Crystal	System	Method	Remark	Result
Sn(100)–Ga2O3(010) (β-gallia structure) interface	-	r2SCAN+rVV10	this method failed a lab check: a work of adhesion's change between two substrates	interfacial work of separation 1.18 J/m^2; adhesion energy W_ad (capped at twice the metal's surface energy) 1.18 J/m^2; equilibrium contact angle 10 degrees
HfO2(010) (Pbca)/Cu(100) stack	-	r2SCAN+rVV10	this method missed its lab check	electronic contribution to the film's out-of-plane dielectric constant 4.88
SrZn2P2(0001) deposited on Na2HgO2(001)	-	r2SCAN+rVV10 with HSE06 band edges	-	valence band offset (SrZn2P2 relative to Na2HgO2) 1.96 eV; conduction band offset (SrZn2P2 relative to Na2HgO2) 0.61 eV
TiN(100)/ZrAl3(001) stack	-	r2SCAN+rVV10	-	interfacial work of separation 1.68 J/m^2; minimum distance across the interface d_min 2.16 Å; CPD -1.45 eV
SiO2/4H-SiC(0001) junction with an interfacial F interstitial	2D concentration of 1.74×10¹⁴ atoms per cm²	r2SCAN meta-GGA	a nearly equal site gives another shift; energies inside the oxide are probably several eV too high; an idealized interface; this method failed its lab check	interstitial impurity energy in bulk 4H-SiC relative to the main interface site 2.86 eV; energy of an interstitial at the interface relative to the main interface site 0.00 eV; relative energy of an interstitial in the bulk of SiO2 (main interface site as zero) 0.68 eV
TiSb2(110)/MgTe(10-10) stack	-	r2SCAN+rVV10	this method failed a lab check: work of separation	interfacial work of separation 0.61 J/m^2
FeSi3 on amorphous ZrO2	-	r2SCAN meta-GGA	a learned potential made the glass; this method failed a lab check: effective work function on HfO₂	effective gate work function φ_m,eff 3.944 eV
CoGa3(100)/MgTe2O5(110) stack	-	r2SCAN+rVV10	this method failed a lab check: work of separation	interfacial work of separation 1.00 J/m^2